Simulation summary

a single Ag adatom at a B step (with a triangular microfacet) of Al(111) / transition-state theory on RPBE with r2SCAN+rVV10's prefactor (remark: the same calculation in r2SCAN+rVV10 missed its lab check on barriers; the prefactor is assumed, and may be tenfold off) / step-edge exchange rate per path for adatom descent at 25 °C: 1.3e+10 s⁻¹ / step-edge exchange rate per path for adatom descent at 100 °C: 3.3e+10 s⁻¹
a single Mo adatom at an A step (with a square microfacet) of Mg(0001) / transition-state theory on PBEsol with r2SCAN+rVV10's prefactor (remark: the same calculation in r2SCAN+rVV10 missed its lab check on barriers; the adatom is metastable, as it's lower once it enters or rearranges the surface; the prefactor is assumed, and may be tenfold off; only a scale, as the barrier is under 3 kT) / step-edge exchange rate per path for adatom descent at 25 °C: 2.4e+12 s⁻¹ / step-edge exchange rate per path for adatom descent at 100 °C: 2.4e+12 s⁻¹ / step-edge exchange rate per path for adatom descent at 250 °C: 2.4e+12 s⁻¹ / step-edge exchange rate per path for adatom descent at 400 °C: 2.4e+12 s⁻¹
a single Ru adatom at an A step (with a square microfacet) of Re(0001) / transition-state theory on RPBE with r2SCAN+rVV10's prefactor (remark: the same calculation in r2SCAN+rVV10 missed its lab check on barriers; the prefactor is assumed, and may be tenfold off) / step-edge exchange rate per path for adatom descent at 25 °C: 0.0080 s⁻¹ / step-edge exchange rate per path for adatom descent at 100 °C: 7.3 s⁻¹ / step-edge exchange rate per path for adatom descent at 250 °C: 17000 s⁻¹ / step-edge exchange rate per path for adatom descent at 400 °C: 1.3e+06 s⁻¹
stepped V(110) surface with a single Sb adatom at a close-packed step / transition-state theory on PBEsol (remark: the same calculation in r2SCAN+rVV10 missed its lab check on barriers; the prefactor is assumed, and may be tenfold off) / step-edge exchange rate per path for adatom descent at 25 °C: 1.7e+07 s⁻¹ / step-edge exchange rate per path for adatom descent at 100 °C: 1.7e+08 s⁻¹ / step-edge exchange rate per path for adatom descent at 250 °C: 2.3e+09 s⁻¹ / step-edge exchange rate per path for adatom descent at 400 °C: 9.6e+09 s⁻¹